NiAsSe3 (space group C2/m) was studied in LDA, where its heat of formation equals -0.1 eV per atom. Within r2SCAN+rVV10, PbSnCl4 (space group Pmn2_1) is found to have a heat of formation of -1.3 eV per atom. ordered Sn0.0625Ge0.0625Si0.875 (space group Amm2) was studied in r²SCAN (remark: doubtful: it includes the strain energy of another functional's geometry), where its heat of formation equals 0.0 eV per atom. Within LDA, GeSi2 (space group P3m1) (remark: doubtful: it includes the strain energy of another functional's geometry) is found to have a heat of formation of 0.0 eV per atom. Within PBE, ordered Sc0.25In0.25Ga0.5BN2 (space group C2) (remark: doubtful: it includes the strain energy of another functional's geometry) is found to have a heat of formation of -0.6 eV per atom. Within PBEsol, orthorhombic molybdenum hemicarbide is found to have a heat of formation of -0.2 eV per atom. In experiments on it, the formation enthalpy is -52.3 kJ/mol (orthorhombic, 298 K). 2H-stannic sulfide was studied in LDA (remark: doubtful: it includes the strain energy of another functional's geometry), where its heat of formation equals -0.5 eV per atom. Experiment gives it a formation enthalpy of -153.6 kJ/mol (hexagonal, 298.15 K). YSc2Al2N5 (space group C2/m) was studied in LDA (remark: doubtful: it includes the strain energy of another functional's geometry), where its heat of formation equals -1.9 eV per atom. Within PBEsol+D3(BJ), InGaAlSbAs2 (space group C2) (remark: doubtful: it includes the strain energy of another functional's geometry) is found to have a heat of formation of -0.2 eV per atom. A sheet of Hf2TaS5Se (space group Cm) (1 layer) was studied in r²SCAN (remark: doubtful: it includes the strain energy of another functional's geometry), where its heat of formation equals -1.5 eV per atom. Within SevenNet-0 (machine-learned potential), ordered SnSe0.5Te0.5 (space group R-3m) is found to have a heat of formation of -0.4 eV per atom. A two-dimensional (2D) nanosheet of MoSn2S6 (space group C2/m) (1-layer slab) was studied in rev-vdW-DF2, where its heat of formation equals -0.4 eV per atom. ordered GaSc1.5Al0.5BN4 (space group C2) was studied in PBE, where its heat of formation equals -0.9 eV per atom. A sheet of VNbSe4 (space group P2/m) (1 layer) was studied in MACE-MPA-0 (machine-learned potential) (remark: doubtful: it includes the strain energy of another functional's geometry), where its heat of formation equals -0.7 eV per atom. A two-dimensional (2D) nanosheet of ordered Mg0.5Zn0.5Br2 (space group C2/m) (1-layer slab) was studied in PET-OMAD-S+D3(BJ) (machine-learned potential), where its heat of formation equals -1.3 eV per atom. Within MACE-MPA-0+D3(BJ) (machine-learned potential), ordered Cd0.25Hg0.25Zn0.5Se (space group Pm) is found to have a heat of formation of -0.5 eV per atom.